Compound	Symmetry	Case	Theory	Remark	Surface energy [J/m²]
HfZrNb2Si2	I4mm	(100) surface, 5.7 Å film	PET-OMAD-S (machine-learned potential)	-	2.4
LaZn4	Cmcm	(100) surface, 12.5 Å film	HSE	doubtful: it includes the strain energy of another functional's geometry	1.1
RbKNaSb	F-43m	(110) surface, 8.6 Å film	r²SCAN	-	0.3
Cd2HgTe3	Imm2	(010) surface plane, 6.9 Å film	MS-PBEl	doubtful: it includes the strain energy of another functional's geometry	0.2
Cr5Fe3	Cmmm	(010) surface plane, 5.9 Å film	SevenNet-l3i5 (machine-learned potential)	-	3.5
HgP2	P43212	(001) surface plane, 4.9 Å film	GGA-PBEsol	-	0.4
CrRu2	Pnma	(100) surface plane, 5.1 Å film	LDA	doubtful: it includes the strain energy of another functional's geometry	3.5
Mo2C	Pnnm	(010) surface plane, 10.4 Å film	r²SCAN+SOC	doubtful: it includes the strain energy of another functional's geometry	3.1
NiCu	P63/mmc	(10-10) surface plane, 8.6 Å film	r²SCAN	doubtful	1.9
BaAu2Si	I41/amd	(110) surface, 3.8 Å film	GGA-PBEsol	-	0.7
FeCo3Ga2	P4/mmm	(101) surface, 5.4 Å film	vdW-DF-cx	doubtful: it includes the strain energy of another functional's geometry	2.9
Nb5W4Mo	P4/mmm	(110) surface plane, 9.1 Å film	GGA-PBEsol	-	2.9
MnCoGe	Pnma	(010) surface, 7.4 Å film	HSEsol	doubtful: it includes the strain energy of another functional's geometry	1.5
Cs2SrZn2Se4	C2/m	(010) surface, 4.2 Å film	MS0	doubtful: it includes the strain energy of another functional's geometry	0.4
trirutile ZnTa2O6	-	(001) surface plane, 13.7 Å film	PET-OMat-S (machine-learned potential)	-	1.7
TiNiGeSi	Pmn21	(100) surface plane, 5.8 Å film	vdW-DF-cx	doubtful: it includes the strain energy of another functional's geometry	1.6